Computed values

At the DD-PBE0 on HSE06 geometries level, Al on Si's site next to Cl on C's site in 4H-SiC (P63mc) (4H polytype, charge +1, spin 1/2, on the hexagonal site of C and the hexagonal site of Si, about Cs symmetry, nucleus: C with 4 Si at 1.83 to 1.91 Å, 1.83 Å from the atom with the most spin) shows an isotropic ¹³C hyperfine coupling constant of 27.2 MHz, an anisotropic ¹³C HFC A_aniso (A∥ = A_iso + 2A_aniso) of 1.41 MHz and a spin density integrated over the atom's Voronoi cell of 0.027 electrons.
According to r2SCAN on HSE06 geometries, a defect pair of germanium at a substitutional site and interstitial carbon in C (Fd-3m) (charge +1, spin 1/2, about C1 symmetry, nucleus: C with 3 C at 1.39 to 1.50 Å and 1 Ge at 1.82 Å, 2.13 Å from the atom with the most spin) (remark: in a test radical the isotropic part was over 25% off the all-electron value) has an isotropic ¹³C hyperfine coupling constant of 75.6 MHz and an anisotropic ¹³C HFC A_aniso (A∥ = A_iso + 2A_aniso) of 9.54 MHz.